Calculated properties

HSE06 run on ZnO, (In_Zn–Cu_Zn) defect complex, charge +1, spin 1/2, about C1 symmetry, nucleus: Zn with 4 O at 1.94 to 2.00 Å, 3.34 Å from the atom with the most spin (remark: the isotropic part lacks core polarization) finished: ⁶⁷Zn principal hyperfine coupling constant (smallest in magnitude) = -1.48 MHz, intermediate-magnitude principal value of the ⁶⁷Zn hyperfine tensor = -1.92 MHz, ⁶⁷Zn HFC tensor eigenvalue of greatest magnitude = -2.07 MHz